First-principles data

Compound	Symmetry	Case	Functional	Remark	Result
NH3 adsorbed on bare bixbyite In2O3(111)	-	coverage 0.56 per nm², intact	ωB97M-V//r2SCAN+rVV10	-	adsorption energy, negative when adsorption is favourable -1.07 eV
amorphous InGaZnO4 of low density (5.24 g/cm³)	-	Ga atom (bonded to 4 O at 1.81 to 1.87 Å), defect-free, quenched sample 8	LAK on r2SCAN geometries	such values missed their lab check; a learned potential made the glass	⁷¹Ga quadrupolar coupling constant C_Q 16.5 MHz
isolated Al⁰–Sb⁰ atom pair	-	classical trajectories on the repulsive branch of the lowest potential curve found, at the stated c.m. energy	scalar-relativistic ωB97M-V	not checked against measurements; the basis may hold a barely bound electron too tightly	momentum-transport cross section for collisions at 3000 eV 0.565 Å²
Ge2SrZn2	I4/mmm	at the r2SCAN equilibrium geometry	r2SCAN + SOC	-	average carrier speed at the Fermi level 8.16 ×10⁵ m/s
5-atom Cu cluster on Si(100)-(2×1):Cl with one Cl on each dimer atom	-	lowest-energy isomer identified, without surface reaction	rev-vdW-DF2	the same calculation in r2SCAN+rVV10 missed its lab check; an atom lies within the surface; rests on an intact structure that is metastable against reacting with the surface	energy gain per atom on clustering of isolated adatoms (positive if clustering is favourable) 0.68 eV; energy required to detach a single atom from the cluster onto the bare surface as an isolated adatom 0.87 eV; formation energy per atom with respect to bulk metal 1.16 eV; per-atom atomisation energy of the adsorbed cluster into gas-phase atoms, leaving the clean slab 2.43 eV; reaction energy for dissociation into adsorbed fragments of 3 and 2 atoms 0.96 eV
cyclo[C(C(CH2)2)CH(O)CHC(CH)CHCH]* + O* → cyclo[C(C(CH2)2)CH(O)CHC(C)CHCH]* + OH* on Ru(0001)	-	-	optB88-vdW//rev-vdW-DF2	not checked against measurements	reaction energy with each species adsorbed separately 0.48 eV
oxygen loss from adsorbed MoOI4 (MoOI4* → MoI4* + O*) on the Mo/Si-terminated (110) slab of tetragonal MoSi2	-	-	optB88-vdW//rev-vdW-DF2	this method puts whole depositions too far uphill	reaction energy with each species adsorbed separately -0.53 eV
hydroxylated α-Al2O3 substrate, (0001) face, bridging OH site density 15.3 nm⁻²	-	reaction O-H* + SiH2I2 → O-SiH2I* + HI (first ligand exchange), surface cell area 1.37 nm²	r2SCAN+rVV10	-	ΔE_ZPE of adsorption, prior to reaction 0.03 eV; ZPE(separated products) − ZPE(separated reactants) -0.13 eV
a-Si3N4 slab terminated by NH2 (4.3 nm⁻²) and NH (4.3 nm⁻²)	-	reaction N-H* + Ru(tmm)(CO)3 → N-Ru(CO)3(tmm·H)* (Ru(tmm)(CO)3 = tricarbonyl(trimethylenemethane)ruthenium) at a full inhibitor layer of 1,2,4-triazole (bound by triazole + NH2* → C2H2N3* + NH3; 3.4 per nm²), less one molecule per cell,, 1.16 nm² surface unit cell	optB88-vdW//r2SCAN+rVV10	not checked against measurements; its edge-sharing tetrahedra may be unusually reactive; one patch of a glass that a learned potential made; the slab has a lower form	transition-state energy referenced to the reactants at infinite separation 0.86 eV; activation barrier from the adsorbed state 1.82 eV; transition-state energy difference between the inhibited and uninhibited surfaces (inhibited − uninhibited, each at its best site) 0.73 eV; final-state energy with products adsorbed, relative to reactants at infinite separation 0.11 eV
amorphous In-Ga-Zn oxide (In:Ga:Zn = 2:1:1)	-	In atom (bonded to 6 O at 2.09 to 2.27 Å), defect-free, quenched sample 7	HSE06 on r2SCAN geometries	such values missed their lab check, which had only other elements; a learned potential made the glass	¹¹⁵In NMR quadrupolar coupling parameter C_Q -120 MHz
an isolated pair of neutral Al and Mo atoms	-	lowest electronic state found, classical scattering by the repulsive part of the potential, by centre-of-mass energy	scalar-relativistic MP2	not checked against measurements; less sure, as one determinant describes the pair poorly	momentum-transport cross section for collisions at 300 eV 2.19 Å²; momentum-transport cross section for collisions at 1000 eV 1.05 Å²; momentum-transport cross section for collisions at 3000 eV 0.501 Å²
clean Cu(111)	-	reaction [C4H9S]* + Si2Cl6 → Cl* + [C4H9S]Si(SiCl3)Cl2 at a full inhibitor layer of butanethiol (bound by BuSH → C4H9S* + ½ H2; 6.1 per nm²), less one molecule per cell,, 1.48 nm² surface unit cell	r2SCAN+rVV10	-	dTS(Si–S), reacting atoms 2.55 Å; dTS(Si–Cl), reacting atoms 2.19 Å; dTS(Cl–Cu), reacting atoms 2.37 Å
clean NiAl(110) surface	-	S atom (bonded to 2 Ni and 2 Al of the surface) of adsorbed atomic S, at a coverage of 1.08/nm²	RPBE ΔSCF on r2SCAN+rVV10 geometries	not checked against measurements	shift in S 2p3/2 core ionisation energy (binding energy plus adsorbate-free surface work function) relative to sulfur attached to 2 H in H2S gas -4.05 eV
gas-phase ion-pair formation e⁻ + SnH3Et → SnH3⁻ + C2H5⁺ + e⁻	-	-	B2GP-PLYP-D3(BJ)//ωB97X-D3(BJ)	not checked against measurements	thermodynamic threshold energy at 0 K 8.99 eV
a free-standing (001) film of 6 cation layers cut from β (C2/m) Ga2O3	-	indexed on a 12.2 × 3.0 × 5.8 Å cell, 2×1 cell, with 4 HF taken up on each face per 37 Å² cell	r2SCAN+rVV10	not checked against measurements; some molecules are loosely bound and turn easily; sensitive to the arrangement of H; the k-mesh can miss a band edge	E_vac − E_CBM(bulk) averaged over both faces 6.53 eV
cubic O3Y2	Ia-3	Ir substitutional on Y, at the 8a Wyckoff position, CN = 6 (O), d_avg = 2.28 Å, growth conditions most favourable for incorporation, Δμ(Ir) = 0 eV, Δμ(Y) = -7.44 eV, zero = pure element	r2SCAN with HSE06 band edges	not checked against measurements	formation energy at the VBM for charge state +3 -3.81 eV; formation energy at the VBM for charge state +2 -2.78 eV; formation energy at the VBM for charge state +1 -0.96 eV; formation energy at the VBM for charge state 0 1.64 eV; formation energy at the VBM for charge state -1 6.14 eV; formation energy at the VBM for charge state -2 10.73 eV
P42/nmc tetragonal Hf0.5Zr0.5O2, Lu on 6.25% of cation sites, compensating O vacancies on 1.56% of O sites	-	unstressed, disorder represented by a single Hf15Zr15Lu2O63 quasirandom cell	r2SCAN+rVV10	not checked against measurements	BH 200 GPa; shear modulus (Voigt–Reuss–Hill average) 73 GPa
hydroxylated monoclinic ZrO2(-111), with 4.5 bridging OH per nm², carrying the product of Mo(CO)6 → Mo(CO)5* + CO	-	reaction Mo(CO)5* + H2 → Mo(CO)4(H2)* + CO, lateral cell area 1.33 nm², under 10 Pa of gas	transition-state theory on HSE06-D3(BJ)//r2SCAN+rVV10	not checked against measurements; the ligand could probably leave far faster unaided	log10 of the net turnover frequency in s⁻¹ at 150 °C, neglecting competing reactions -6.6; log10 of the net turnover frequency in s⁻¹ at 250 °C, neglecting competing reactions -4.4; log10 of the net turnover frequency in s⁻¹ at 350 °C, neglecting competing reactions -3.0; log10 of the net turnover frequency in s⁻¹ at 450 °C, neglecting competing reactions -1.9
Al3Ti	I4/mmm	aluminum atoms randomly occupying titanium lattice sites, DO22 structure, 3.1 defects/100 lattice sites = 12% of Ti positions	LDA on PBEsol geometries	-	DOS at EF 0.45 states/(eV atom)
gaseous PtClF5	-	-	r2SCAN-D4//ωB97X-D3(BJ)	the singlet is spin-contaminated, so the true gap may be twice this; strong spin-orbit coupling is left out	E(singlet) − E(triplet) 12.8 kJ/mol
amorphous HfO2 film on amorphous InGaZnO4	-	O vacancy with added 2 F (charge +2; 0.9 Å into the amorphous HfO2 from the interface; nearest its centre are O at 0.8 Å, Hf at 1.8 Å and F at 1.9 Å) in a stack	PBEsol on HSE06 geometries	atoms' shifts narrowly missed their lab check; one small model of the interface; includes a wider rearrangement of the stack; atoms move off their sites	initial-state contribution to the defect-induced Hf 4f binding-energy shift of an atom 3.1 Å from the defect's center 0.30 eV; initial-state contribution to the defect-induced O 1s binding-energy shift of an atom 3.5 Å from the defect's center -0.19 eV; initial-state contribution to the defect-induced O 1s binding-energy shift of an atom 3.6 Å from the defect's center 0.74 eV; initial-state contribution to the defect-induced O 1s binding-energy shift of an atom 3.7 Å from the defect's center 0.13 eV; initial-state contribution to the defect-induced Hf 4f binding-energy shift of an atom 3.8 Å from the defect's center -0.03 eV; defect-induced initial-state O 1s binding-energy shift for one atom 4.0 Å from the defect center (lower-valued of 2 site types at that distance) -0.45 eV
V_O + H near the interface of a-HfO2 on a-SiO2	-	d_int = 0.3 Å (in a-HfO2, from interface #1)	r2SCAN meta-GGA	one site in one model; a lower structure may be missing; not checked against measurements	passivation reaction energy at the midgap Fermi level of amorphous HfO2, chemical potential set by H2 molecules (negative if exothermic) -0.86 eV
HfO2 (polar orthorhombic, Pca2_1) co-doped with Al on 6.25% and Sc on 6.25% of cation sites, with charge-compensating vacancies on 3.12% of the O sublattice	-	zero external stress, one special quasi-random Hf28Al2Sc2O62 cell, domain-wall-free switching with interchange of the spacer and polar layers	r2SCAN+rVV10	not checked against measurements	ferroelectric switching energy barrier 44.3 meV per formula unit; energy offset of the reversed-polarization state from the starting state, without dopant migration 30.0 meV per formula unit; spontaneous polarisation along c, taken as half the switched charge 42.1 μC/cm²
gas-phase dissociative electron attachment e⁻ + SnCl2(NMe2)2 → SnCl(NMe2)2 + Cl⁻	-	-	ωB97M-V//ωB97X-D3(BJ)	not checked against measurements	thermodynamic threshold energy at 0 K 0.13 eV